Calculated properties

Q: What does DFT (r2SCAN) give for cleavage through a sheet of Te on Al sites in the (111) plane of Al in Fm-3m (3.63 Te per nm² or 1 per 4 primitive cells of the plane, neutral cell, cut between atomic planes 2.30 Å apart) (remark: the guests' form in the crystal is probably only metastable)?
A: The unrelaxed cleavage energy at full separation is 1.261 J m⁻².